First-principles data

## K3VS2Se2 [Cmm2]
PBEsol+DMFT results
largest lasting magnetic moment of any d shell in the paramagnetic regime: 0.065 μ_B
largest unscreened (instantaneous) d-shell local moment: 1.704 μ_B

## Ti₄C₂SSe [P6̄m2, #187]
PBEsol+DMFT results
largest lasting magnetic moment of any d shell in the paramagnetic regime: 0.076 μ_B
largest unscreened (instantaneous) d-shell local moment: 1.553 μ_B
quasiparticle mass enhancement: 1.132

## Nb₆C₂N [P312, #149]
PBEsol+DMFT results
largest lasting magnetic moment of any d shell in the paramagnetic regime: 0.082 μ_B
largest unscreened (instantaneous) d-shell local moment: 1.688 μ_B
quasiparticle mass enhancement: 1.089

## VNbWP₃ [R3, #146]
PBEsol+DMFT results
largest lasting magnetic moment of any d shell in the paramagnetic regime: 0.207 μ_B
largest unscreened (instantaneous) d-shell local moment: 1.849 μ_B
quasiparticle mass enhancement: 1.152

## B27 titanium monosilicide, biaxially strained by +1% in the (001) plane
PBEsol+DMFT results
largest lasting magnetic moment of any d shell in the paramagnetic regime: 0.070 μ_B
largest unscreened (instantaneous) d-shell local moment: 1.639 μ_B
quasiparticle mass enhancement: 1.139

## CoCu₂ [C2/m, #12]
PBEsol+DMFT results
largest lasting magnetic moment of any d shell in the paramagnetic regime: 1.123 μ_B
largest unscreened (instantaneous) d-shell local moment: 1.656 μ_B
quasiparticle mass enhancement: 3.354

## TaNbN [P31m, #157]
PBEsol+DMFT results
largest lasting magnetic moment of any d shell in the paramagnetic regime: 0.084 μ_B
largest unscreened (instantaneous) d-shell local moment: 1.674 μ_B
quasiparticle mass enhancement: 1.051

## V₂CN [P6̄m2, #187]
PBEsol+DMFT results
largest lasting magnetic moment of any d shell in the paramagnetic regime: 0.151 μ_B
largest unscreened (instantaneous) d-shell local moment: 1.738 μ_B
quasiparticle mass enhancement: 1.240

## MnRh₂Sn [I4/mmm, #139]
PBEsol+DMFT results
largest lasting magnetic moment of any d shell in the paramagnetic regime: 3.939 μ_B
largest unscreened (instantaneous) d-shell local moment: 4.040 μ_B

## Ni2In2SnSb [P-4m2]
PBEsol+DMFT results
largest lasting magnetic moment of any d shell in the paramagnetic regime: 0.044 μ_B
largest unscreened (instantaneous) d-shell local moment: 0.949 μ_B
quasiparticle mass enhancement: 1.118

## NiCuTe [F4̄3m, #216], biaxially strained by -2% in the (001) plane
PBEsol+DMFT results
largest lasting magnetic moment of any d shell in the paramagnetic regime: 0.066 μ_B
largest unscreened (instantaneous) d-shell local moment: 0.926 μ_B
quasiparticle mass enhancement: 1.202

## ZrCo₃B [Pm3̄m, #221]
PBEsol+DMFT results
largest lasting magnetic moment of any d shell in the paramagnetic regime: 0.104 μ_B
largest unscreened (instantaneous) d-shell local moment: 1.401 μ_B
quasiparticle mass enhancement: 1.407

## Na₂NiBr₅ [I4mm, #107]
PBEsol+DMFT results
largest lasting magnetic moment of any d shell in the paramagnetic regime: 1.047 μ_B
largest unscreened (instantaneous) d-shell local moment: 1.406 μ_B

## Ti₂GeSi₃ [P4/mmm, #123], at the lattice parameters of W₂GeSi₃
PBEsol+DMFT results
largest lasting magnetic moment of any d shell in the paramagnetic regime: 0.195 μ_B
largest unscreened (instantaneous) d-shell local moment: 1.649 μ_B
quasiparticle mass enhancement: 1.120

## NiCu₂Sn [Amm2, #38]
PBEsol+DMFT results
largest lasting magnetic moment of any d shell in the paramagnetic regime: 0.072 μ_B
largest unscreened (instantaneous) d-shell local moment: 0.952 μ_B
quasiparticle mass enhancement: 1.225

## NaLiNb2O4 [P-3m1], 1 + 1 superlattice
PBEsol+DMFT results
largest lasting magnetic moment of any d shell in the paramagnetic regime: 0.000 μ_B
largest unscreened (instantaneous) d-shell local moment: 1.510 μ_B